Computed values

Crystal & Symmetry & System & Functional & Remark & Result & expt. \\
\hline
BBr5Y4 & C2/m, monoclinic & - & r²SCAN+rVV10 & - & formation enthalpy -1.6 eV per atom & - \\
Ca12Al14O33 (C12A7) & I-4, tetragonal & - & r2SCAN & - & mass density 2.69 g/cm^3; energy relative to competing phases 17 meV atom⁻¹; cohesive energy per atom 6.16 eV per atom & Ca12Al14O33 (cubic, I-43d): density = 2.7 g/cm³ (single crystal) \\
Cu4Si3Y(102) slab & P4/mmm, tetragonal & - & r2SCAN & - & E_surf 1.3 J/m2 & - \\
Pb8Sn7Te16W & Cm, monoclinic & - & HSE06 & - & calculated VBM–CBM gap 0.0 eV & - \\
Th3SiBi2 & Fddd & (010) surface & r2SCAN & on (010), N next to Th, H to Si and Th & DFT-r2SCAN reaction barrier for NH3 dissociation from the adsorbed molecular precursor 0.98 eV; E_TS(NH3 dissociation, r²SCAN) -0.1 eV & - \\
Ti4SnC3 & P63/mmc & - & r²SCAN+rVV10 & - & compression modulus 190 GPa & - \\
SbSe3Y & Pnma, orthorhombic & - & HSE06 & - & calculated direct band gap 1.83 eV; calculated band gap with SOC 1.69 eV & - \\
KNdO3Pd & C2/m, monoclinic & - & DD-r²SCANH & 4f levels left out & calculated VBM–CBM gap 2.8 eV & - \\
DyCu7Al5 & Imm2 & - & r2SCAN & - & mean E_vac for a set of vacancies 1.01 eV & - \\
CuTa24W7 & Fm-3m, cubic & isolated Cu impurity & r2SCAN & with the Cu on Ta & dopant solution energy 0.65 eV; dopant ΔH_sol at saturation 0.65 eV; ΔV per solute atom -4.9 Å³ & - \\
Ag5SiO4 & Pnnm & - & r²SCAN, without spin-orbit coupling, over all directions & - & m_e* 0.63 m₀ & - \\
B2Ru2Th & Fddd, orthorhombic & - & PBEsol & - & compression modulus 208 GPa & - \\